First-principles data

According to DFT (PBEsol), hexagonal Zr-Ni-Ga compound ZrNiGa (P-62m) (remark: not checked against measurements; the phonons aren't converged; the lattice has imaginary phonons at 295 K in one or more functionals) has an a-axis ρ₀λ figure of merit in the constant-mean-free-path approximation of 144 ×10⁻¹⁶ Ω m², a c-axis ρ₀λ figure of merit in the constant-mean-free-path approximation of 9.14 ×10⁻¹⁶ Ω m² and a (ρ₀λ)_avg, average over transport directions, constant mean free path of 24.3 ×10⁻¹⁶ Ω m².
At the r2SCAN+rVV10//rev-vdW-DF2 level, the reaction RuCp2* → Ru(cyclo[CCHCHCHCH])(Cp)* + H* on Ru(0001) precovered with 1.9 (Cp) per nm² (1.59 nm² cell) (remark: the same calculation in rev-vdW-DF2 missed its lab check on clean surfaces' barriers; the top lies below the separated reactants or products) shows a transition-state energy relative to the adsorbed reactant of -0.06 eV.
At the rev-vdW-DF2 level, hexagonal Pt2Si3 (platinum silicide) (P63/mmc) (remark: has imaginary modes) shows a nearest-neighbor Pt-Pt distance of 2.732 angstrom, a minimum Pt-Si distance of 2.431 angstrom and a nearest-neighbor Si-Si distance of 2.769 angstrom.
According to r2SCAN meta-GGA, wurtzite-type GaN ((0001) film at -3% biaxial strain, lowest unconstrained path found for polarization reversal in 48 formula units) (remark: not checked against measurements) has a polarization switching barrier of 140.0 meV per formula unit.
According to RPBE on r2SCAN geometries, Mn diffusion by exchange with a vacancy in cubic Al-Sc compound Al3Sc (Pm-3m) (on Al's site, paired with a vacancy of Al) (remark: not checked against measurements) has a vacancy–solute binding energy, positive for attraction of -0.06 eV.
According to B2GP-PLYP-D3(BJ)//ωB97X-D3(BJ), the gas-phase DEA reaction CdBr2 + e⁻ → CdBr + Br⁻ (remark: not checked against measurements) has a thermodynamic threshold (T = 0 K) of 0.13 eV.
At the LDA on r2SCAN geometries level, the I3 (T2) stacking fault on (0001) in GaAs (P63mc) shows an electron potential-energy step across the fault, towards the cation face of 0.007 eV.
At the RPBE//r2SCAN+rVV10 level, the reaction OH(surface) + 1/2 F2(g) → F(surface) + 1/2 O2(g) + 1/2 H2(g) on rearranged OH-bearing amorphous Al2O3 slab with 5.4 F atoms per nm² in place of OH (1.11 nm² cell) (remark: not checked against measurements; a rebuilt layer, which a real surface needn't reach; one patch of a glass that a learned potential made) shows a ΔE_r averaged over coverage from 0 to this value of -0.73 eV.
According to HSE06 hybrid DFT, interstitial O near the interface of amorphous Al2O3 on amorphous InGaZnO4 (1.5 Å into the amorphous InGaZnO4 from interface 1, bonded to 1 O at charge +2, bonded to 1 Al + 1 Ga at charge -2) (remark: one site in one model; a metastable level; the glass itself may hold the carrier; includes a wider rearrangement of the stack; not converged with the cell's size; its depth differs with its charge; this method missed its lab check; includes rebonding) has a mass-weighted displacement ΔQ between charge states 0 and -1 of 29.7 amu^½ Å.
According to r2SCAN meta-GGA, a Ga atom (neighbours O at 1.82, 1.85 and 1.89 Å; H at 1.56 Å; nearest metal Ga at 2.97 Å; 1.56 Å from the defect) at interstitial H (charge -1; as H on metal; nearest metals Ga at 1.6 Å, Zn at 2.1 Å, Ga at 2.6 Å, Zn at 2.7 Å and Ga at 3.1 Å) in amorphous oxide with a metal composition of In:Ga:Zn = 1:1:2 (remark: such values missed their lab check; a learned potential made the glass; usually not the lowest form at this charge) has a gallium-71 quadrupolar coupling C_Q of -16.1 MHz and a quadrupolar asymmetry parameter η_Q of 0.38.
According to rev-vdW-DF2//r2SCAN+rVV10, the etch step *HfF4 + HCl(g) → *HfF4-Cl + H (on 1 O) (HCl splitting its H-Cl bond) on amorphous HfO2 with 6.7 F/nm² (at a site where one Hf atom starts bonded to O at 1.96, O at 2.03, O at 2.03, F at 2.16, F at 2.18, F at 2.25, F at 2.43 Å, 1.19 nm² cell) (remark: not checked against measurements; a barrierless path may exist; a higher saddle may lie on the way; one patch of a glass that a learned potential made; one site of one small amorphous model; the saddle covers only a later part of the step; the saddle may be that of another motion; the surface is metastable, as it has a lower form) has an activation barrier relative to the initial state of 0.37 eV and an E_TS relative to the separated reactants of -0.44 eV.
According to scalar-relativistic r2SCAN, a free pair of neutral arsenic and krypton atoms (lowest electronic state found, the interaction energy over the bare nuclei's repulsion) (remark: not checked against measurements) has a φ(r = 3.5 Å) of 9.47e-06 and a φ(r = 3.75 Å) of 2.63e-06.
According to DD-PBE0 on HSE06 geometries, C on O's site next to Ga on Si's site in alpha-quartz SiO2 (P3221) (charge 0, spin 1/2, about C1 symmetry) has a spin population summed over all C atoms of 0.78 electrons, a spin population summed over all Ga atoms of 0.00 electrons, a spin population summed over all O atoms of 0.18 electrons and a spin population summed over all Si atoms of 0.04 electrons.
According to DFT (PBEsol), polar orthorhombic (Pca21) Hf0.5Zr0.5O2 with Ce on 6.25% of the cation sites ((001) film at +2% biaxial strain, one quasi-random Hf15Zr15Ce2O64 cell, uniform polarization reversal with the polar and spacer layers swapping roles) (remark: the same calculation in r2SCAN+rVV10 missed its lab check; real films switch at far lower fields) has an intrinsic coercive field from the maximum slope of the switching path, forward of 22.2 MV/cm and a backward intrinsic coercive field (maximum-slope estimate from the switching path) of 24.5 MV/cm.
According to ωB97M-V//ωB97X-D3(BJ), the gas-phase dissociative ionization e⁻ + Ta(O)H(OiPr)2 → TaH(OiPr)2⁺ + O + 2 e⁻ (remark: not checked against measurements) has a thermodynamic threshold (T = 0 K) of 14.25 eV.
At the r2SCAN+rVV10 level, the reaction BuPO3H2 → C4H10O3P* + H* (by C-H scission; BuPO3H2 = butylphosphonic acid) on bare Pt(111) (1.07 nm² cell) (remark: its electronic state is in doubt) shows a d_TS(C–H) of the bond cleaved in the reaction of 1.51 angstrom and a lower bound for the imaginary normal-mode frequency of the first-order saddle point of 963 cm⁻¹.
At the r2SCAN + Kubo-Greenwood on PBEsol geometries level, randomly placed Ru atoms on Al sites in Ru2Al3 (I4/mmm) (6.0 per 100 lattice sites, or 10% of the Al sites, atoms at rest, averaged over directions) (remark: not checked against measurements; run without spin, though such a defect may be magnetic) shows a residual (zero-temperature) resistivity of 186 uOhm cm and a ratio of residual resistivity ρ_0 to defect content of 31 μΩ cm per % of sites.
According to r2SCAN+rVV10, ZrO2:Si (polar orthorhombic, Pca2_1) with Si on 6.25% of cation sites and 1.56% of O sites vacant, the vacancies uncompensated (stress-free, one quasi-random Zr30Si2O63 cell, single domain, axis 1 the long one and 3 along the polarization as counted from fluorite) (remark: not checked against measurements) has a piezoelectric strain constant d33 of -3.0 pm/V, a piezoelectric strain constant d31 of -2.9 pm/V, a piezoelectric strain constant d32 of -1.7 pm/V, a piezoelectric strain constant d15 of -3.4 pm/V, a piezoelectric strain constant d24 of 10.2 pm/V and an effective d33,f of a film clamped by its substrate, along c of -4.42 pm/V.
According to r2SCAN on r2SCAN+rVV10 geometries, N-doped 180° (100) domain wall (N on the O site) in the polar orthorhombic Pca2_1 phase of ZrO2 (with the tetragonal pattern kept and the polar layers in register, charge -1, defect at (0.25, 0.75, 0.25) of the non-polar parent's cell, 3-fold O site, one defect per 51 Å² of wall, wall moving with oxygen staying in its cation tetrahedron) (remark: not checked against measurements; depends on the cell's width) has a pristine-wall migration barrier for the same area of wall of 0.182 eV.
At the RPBE//r2SCAN+rVV10 level, the reaction O(surface) + Cl2(g) → 2 Cl(surface) + 1/2 O2(g) on Cl-substituted, initially bare wurtzite ZnO(10-10) (4.5 O nm⁻² removed, 2 Cl added per O removed) (1.34 nm² cell) (remark: not checked against measurements; a rebuilt layer, which a real surface needn't reach) shows a ΔE_r averaged over coverage from 0 to this value of -1.20 eV.
At the B2GP-PLYP-D3(BJ)//ωB97X-D3(BJ) level, the PFCl⁻ + Cl dissociation channel of electron attachment to an isolated PFCl2 molecule (remark: not checked against measurements) shows a thermodynamic threshold (T = 0 K) of 2.26 eV.
According to ωB97X-D3(BJ), gaseous PbCl2 (name: lead dichloride) has a zero-point energy correction of 0.048 eV.
At the DFT-LDA level, tetragonal (P42/nmc) ZrO2 with Cr on 18.8% of the cation sites and compensating vacancies on 4.69% of the O sites (stress-free, one quasi-random Zr26Cr6O61 cell) (remark: not checked against measurements; the tetragonal cell is distorted, and is tetragonal only on average) shows a min(a_pc, b_pc, c_pc) of 4.986 angstrom, a median of the three pseudocubic lattice parameters of 5.019 angstrom and a longest cell edge in the pseudocubic setting of 5.046 angstrom.
At the harmonic transition-state theory on optB88-vdW//rev-vdW-DF2 level, the reaction Ti(CH3)Cp2* → TiCp2* + CH3* on Si-terminated C54-TiSi2(111) (remark: the same calculation in rev-vdW-DF2 missed its lab check on barriers; no saddle, as the path falls straight to the products) shows a decadic logarithm of the forward rate coefficient in s⁻¹ at 200 °C of 8.5, a decadic logarithm of the forward rate coefficient in s⁻¹ at 300 °C of 9.1, a decadic logarithm of the forward rate coefficient in s⁻¹ at 400 °C of 9.5 and a log10(k_rev/s⁻¹) at 300 °C, per site at unit coverages of 7.7.
According to HSE06 on r2SCAN geometries, the 30° Shockley partial dislocation in cubic ZnSe (zinc selenide) (F-43m) (Burgers vector 1/6⟨112⟩, line along ⟨110⟩, glide plane (111), core structure: glide set, unreconstructed, dipole array with cores 19 Å apart) (remark: not checked against measurements) has an average line energy of the Se- and Zn-terminated dislocation cores, sum of core, elastic strain and fault terms of 0.300 eV/Å.
According to r2SCAN meta-GGA, an O atom (bonded to 2 Ga and 2 Zn; 3.43 Å from the defect) at interstitial H (charge -1; as H on metal; nearest metals In at 1.7 Å, Zn at 2.8 Å, In at 3.1 Å, Ga at 3.2 Å and Ga at 3.2 Å) in amorphous oxide with a metal composition of In:Ga:Zn = 3:2:1 (remark: such values missed their lab check; a learned potential made the glass; usually not the lowest form at this charge) has a ¹⁷O quadrupole coupling C_Q (eQV_zz/h) of -3.26 MHz and a quadrupolar asymmetry parameter η_Q of 0.21.
At the CCSD(T)//ωB97X-D3(BJ) level, electron-impact cracking of ClCN gas to CCl⁺ + N + 2e⁻ (parent molecule: cyanogen chloride) shows a thermodynamic threshold (T = 0 K) of 16.57 eV.
According to r2SCAN meta-GGA, Cl at the coincidence interface of Cu(111) with O-terminated α-quartz SiO2(0001) (most stable site, one solute atom per 0.66 nm², matched at 4:1 surface cells, rotated by 0°, SiO2 strained by 2.8% and 2.8%) (remark: an idealized interface, with no sites tried inside the SiO2) has a r_min(Cl–Cu) measured from the solute of 2.19 angstrom, a r_min(Cl–O) measured from the solute of 2.88 angstrom, a Bader charge of the Cl solute of -0.57 e and a volume of the Voronoi polyhedron around the Cl solute of 16.0 Å3.
At the ωB97M-V//ωB97X-D3(BJ) level, gaseous Ti(NH2)4 (name: tetraamidotitanium) shows a Ti 3d contribution to the orbital occupied by the extra electron at the optimized anion geometry of 86 %, a H 1s contribution to the orbital occupied by the extra electron at the optimized anion geometry of 8 %, an excess-electron MO fraction outside the free atoms' occupied AO shells (optimized anion) of 6 % and a r_rms of the extra electron's orbital in the relaxed anion of 1.1 angstrom.
According to rev-vdW-DF2, the reaction cyclo[CH(SiI3)CHCHCHCH]* → cyclo[CH(SiI2)CHCHCHCH]* + I* on Si-terminated tetragonal MoSi2(112) (remark: this method missed its lab check; the barrier may be too low, as DFT didn't follow the whole path) has a transition-state energy relative to the adsorbed reactant of 0.41 eV and an E_TS relative to the gas-phase reactant of -1.74 eV.
According to transition-state theory on optB88-vdW//r2SCAN+rVV10, MoO2Cl2 adsorbed on clean Cu(111) surface (0.88 nm² cell) (remark: not checked against measurements) has an Arrhenius activation energy of molecular desorption at 250 °C of 0.83 eV, a log10 k_des (k_des in s⁻¹) for desorption of the intact molecule at 150 °C of 6.8, a log10 k_des (k_des in s⁻¹) for desorption of the intact molecule at 250 °C of 8.7, a log10 k_des (k_des in s⁻¹) for desorption of the intact molecule at 350 °C of 10.0 and a log10 k_des (k_des in s⁻¹) for desorption of the intact molecule at 450 °C of 10.8.
At the r2SCAN+rVV10 level, the reaction N-H* + hexyne → N-(hexyne·H)* (hexyne = 3-hexyne) on AlN(0001) slab in which three of every four top aluminum atoms carry NH2 and the fourth carries NH3 (1.00 nm² cell) (remark: not checked against measurements; the polar slab has an unscreened field) shows an adsorbed-product state energy with respect to the isolated reactants (with annealing of the surface) of -0.37 eV.